Simulation summary

α-cristobalite SiO2(101) terminated by 4.9 non-geminal single silanol groups per nm², reaction O-HfCl3* + H2Se → O-HfCl2(SeH)* + HCl (co-reactant's ligand exchange; following O-H* + HfCl4 → O-HfCl3* + HCl; the grafted Hf is bonded to one O and one OH of the surface), 1.63 nm² cell | transition-state theory on ωB97M-V//r2SCAN+rVV10 (remark: r2SCAN+rVV10 missed its lab check on barriers; a lower path may exist; the products lie above the transition state) | decadic logarithm of the rate per available site in 1/s, from the gas phase over the barrier, at 1 Torr and 100 °C -7.0 | decadic logarithm of the rate per available site in 1/s, from the gas phase over the barrier, at 1 Torr and 200 °C -5.2 | decadic logarithm of the rate per available site in 1/s, from the gas phase over the barrier, at 1 Torr and 300 °C -4.0 | decadic logarithm of the rate per available site in 1/s, from the gas phase over the barrier, at 1 Torr and 400 °C -3.2 | log10(k/s⁻¹) from the adsorbed state at 100 °C -1.9 | log10(k/s⁻¹) from the adsorbed state at 200 °C 1.0
otherwise Cl-passivated Si(001)-2×1 surface, reaction Si4H10(g) → Si2H5* + Si2H5* (dissociative adsorption) at the two atoms of one dimer (bare Si and bare Si), 2.36 nm² cell | transition-state theory on HSE06-D3(BJ)//r2SCAN+rVV10 with a ωB97M-V cluster correction (remark: r2SCAN+rVV10 missed its lab check on barriers; a lower path may exist) | decadic logarithm of the rate per available site in 1/s, from the gas phase over the barrier, at 1 Torr and 400 °C 0.2 | decadic logarithm of the rate per available site in 1/s, from the gas phase over the barrier, at 1 Torr and 600 °C 0.2 | decadic logarithm of the rate per available site in 1/s, from the gas phase over the barrier, at 1 Torr and 800 °C 0.2 | decadic logarithm of the rate per available site in 1/s, from the gas phase over the barrier, at 1 Torr and 1000 °C 0.2 | log10(k/s⁻¹) from the adsorbed state at 400 °C 6.0 | log10(k/s⁻¹) from the adsorbed state at 600 °C 7.5